DFT results

formula, symmetry, system, theory, result
MgGa2O4, Cmcm, on the lattice of MgAl2O4, DFT (r2SCAN), nearest-neighbor distance averaged over all atoms 1.915 angstrom; average distance from the Ga site to its 6 nearest neighbors 1.943 angstrom
Hg6ZnS2Se5, R3m, on the lattice of Cd6ZnS2Se5, DFT (r2SCAN), nearest-neighbor distance averaged over all atoms 2.561 angstrom; average distance from the Hg site to its 4 nearest neighbors 2.614 angstrom
BiN2F5, "Immm, orthorhombic", "[010], [100] shear strain component = +2.4%", r2SCAN+D3(BJ), nearest-neighbor distance averaged over all atoms 1.767 angstrom; shortest center-to-vertex distance in the F coordination polyhedron 1.962 angstrom; largest F–ligand distance in the first coordination shell 2.139 angstrom
Y2ZnIn, P4/mmm, "+2.4% uniaxial strain along [001], other dimensions held", DFT (r2SCAN), nearest-neighbor distance averaged over all atoms 3.157 angstrom; shortest center-to-vertex distance in the Y coordination polyhedron 3.116 angstrom; largest Y–ligand distance in the first coordination shell 4.071 angstrom
Ga3SbNAs3, "Amm2, orthorhombic", lattice parameters set to Ga3AlNAs3 values, DFT (r2SCAN), nearest-neighbor distance averaged over all atoms 2.246 angstrom; average distance from the Sb site to its 4 nearest neighbors 2.619 angstrom
SnSc2Sb, "R-3m, rhombohedral", lattice parameters set to Sc2SnAs values, DFT (r2SCAN), nearest-neighbor distance averaged over all atoms 2.829 angstrom; average distance from the Sb site to its 6 nearest neighbors 2.806 angstrom
PtRb2, "Fm-3m, cubic", lattice parameters set to K2Pt values, hybrid DFT (HSE06), nearest-neighbor distance averaged over all atoms 3.322 angstrom; average distance from the Rb site to its 4 nearest neighbors 3.322 angstrom
AuCu5, "C2/m, monoclinic", lattice parameters set to Cu5In values, DFT (PBEsol), nearest-neighbor distance averaged over all atoms 2.587 angstrom; average distance from the Au site to its 12 nearest neighbors 2.643 angstrom
CuIn2O4, "P4/ncc, tetragonal", lattice parameters set to Bi2CuO4 values, DFT (r2SCAN), nearest-neighbor distance averaged over all atoms 2.026 angstrom; average distance from the In site to its 4 nearest neighbors 2.147 angstrom
WRbF6, "R-3, rhombohedral", lattice parameters set to RbCrF6 values, DFT (r2SCAN), nearest-neighbor distance averaged over all atoms 2.019 angstrom; average distance from the W site to its 6 nearest neighbors 1.896 angstrom
CdRb2GeSe4, "I-42m, tetragonal", lattice parameters set to K2CdGeSe4 values, DFT (r2SCAN), nearest-neighbor distance averaged over all atoms 2.664 angstrom; average distance from the Rb site to its 14 nearest neighbors 3.626 angstrom
BaSeI, "Immm, orthorhombic", lattice parameters set to BaTeI values, DFT (r2SCAN), nearest-neighbor distance averaged over all atoms 3.143 angstrom; average first-shell bond length around the Se site 2.397 angstrom